trigonal ordered ZnS0.5Se0.5 [No. 156]; PET-MAD-S 1.6 (machine-learned potential); V/N: 21.2 A^3/atom